DFT-PBEsol run on Mo5WC6 [Amm2], ε_[001] = -1%, uniaxial finished: maximum first-shell bond length around molybdenum = 2.186 angstrom, average lateral strain = 0.227 %
DFT-PBEsol run on MoW2Si6 [C222], ε_[100] = +0.75%, uniaxial finished: maximum first-shell bond length around molybdenum = 2.671 angstrom, average lateral strain = -0.143 %
DFT-PBEsol run on Mo2WTa2 [Fmmm] finished: maximum first-shell bond length around molybdenum = 3.202 angstrom
DFT-PBE run on MoWO6 [Amm2], ε_[010] = +3%, uniaxial finished: maximum first-shell bond length around molybdenum = 1.897 angstrom, average lateral strain = -0.816 %
DFT-r2SCAN run on Mo3W4Ta [Cmmm], ε_[010] = -1%, uniaxial finished: maximum first-shell bond length around molybdenum = 2.804 angstrom, average lateral strain = 0.302 %
DFT-PBEsol run on MoWSi4 [C2/m], ε_[001] = +1.5%, uniaxial finished: maximum first-shell bond length around molybdenum = 2.614 angstrom, average lateral strain = -0.291 %
rev-vdW-DF2 run on Mo3WTe8 [Pmm2], ε_[001] = +2%, uniaxial finished: maximum first-shell bond length around molybdenum = 2.750 angstrom, average lateral strain = -0.414 %
rev-vdW-DF2 run on WMo3O12 [Pm], -1% biaxial strain in the (001) plane finished: maximum first-shell bond length around molybdenum = 2.092 angstrom, strain perpendicular to the (001) plane = 1.733 %
DFT-PBE run on MoReO6 [Cmmm] finished: maximum first-shell bond length around molybdenum = 1.927 angstrom
DFT-r2SCAN run on MoPAs [Cm], ε_[100] = +2.4%, uniaxial finished: maximum first-shell bond length around molybdenum = 3.238 angstrom, average lateral strain = -0.469 %
DFT (LDA) run on AgMo3 [P2/m], ε_[100] = +3%, uniaxial finished: maximum first-shell bond length around molybdenum = 3.252 angstrom, average lateral strain = -1.287 %
DFT-PBE run on MoZrO5 [Pm], (010) in-plane biaxial strain of -1% finished: maximum first-shell bond length around molybdenum = 2.187 angstrom, strain perpendicular to the (010) plane = 0.179 %